Computed values

crystal, space group, case, theory, result, lab value
ZnO, F-43m, -, r2SCAN+rVV10, energy of formation -1.65 eV/atom, "ZnO (wurtzite, P63mc): formation enthalpy = -350.5 kJ/mol, or -1.816 eV/atom (298.15 K)"
(101)-oriented Ti2MnAl surface, Pmma, spin-restricted, r2SCAN, work function 3.85 eV, -